First-principles data

Ag$_{2}$AlS$_{4}$Sb in I-4; DFT (PBEsol); mean electronic dielectric constant ε$_{∞}$: 8.489; directionally averaged long-wavelength refractive index: 2.914
P$_{2}$Se$_{5}$ in Fdd2; r2SCAN meta-GGA; mean electronic dielectric constant ε$_{∞}$: 4.651; directionally averaged long-wavelength refractive index: 2.157
Al$_{2}$Ca$_{2}$Se$_{5}$ in Ima2; r2SCAN+D4 (remark: doubtful); mean electronic dielectric constant ε$_{∞}$: 6.114; directionally averaged long-wavelength refractive index: 2.473
NaS$_{2}$TlZn in C2/m, on the lattice of NaTlCdS2; DFT (PBEsol) (remark: doubtful); mean electronic dielectric constant ε$_{∞}$: 6.147; directionally averaged long-wavelength refractive index: 2.479
NaAsTe2 in R-3m; DFT (PBEsol) (remark: doubtful); mean electronic dielectric constant ε$_{∞}$: 19.84; lattice thermal conductivity (κ$_{xx}$ + κ$_{yy}$ + κ$_{zz}$)/3 at 300 K: 1.691 W/m·K; κ$_{L}$ (⊥ c, 300 K): 2.025 W/m·K; lattice thermal conductivity parallel to c (300 K): 1.025 W/m·K; average lattice thermal conductivity of the isotopically pure crystal at 300 K: 1.704 W/m·K; directionally averaged long-wavelength refractive index: 4.454
K2HgSe2 in I4/mmm; SOGGA11; mean electronic dielectric constant ε$_{∞}$: 3.251; directionally averaged long-wavelength refractive index: 1.803
ordered Rb$_{1.5}$K$_{0.5}$S in P-4m2; BLYP; mean electronic dielectric constant ε$_{∞}$: 3.111; directionally averaged long-wavelength refractive index: 1.764; Δn (n$_{e}$ − n$_{o}$): 0.000
ordered YAgSe$_{1.5}$S$_{0.5}$ in Cm, at 8 GPa; r2SCAN+D3(BJ); mean electronic dielectric constant ε$_{∞}$: 7.912; directionally averaged long-wavelength refractive index: 2.813